{"compound": "diamond cubic Si", "space_group": "Fd-3m", "system": "Pt on Si's site next to Se on Si's site, charge 0, spin 1, about C3v symmetry", "method": "DD-PBE0 on HSE06 geometries", "remark": "the ground state is unsure; sensitive to the k-mesh", "net spin on all the Pt atoms [electrons]": 0.45, "net spin on all the Se atoms [electrons]": 0.04, "net spin on all the Si atoms [electrons]": 1.52}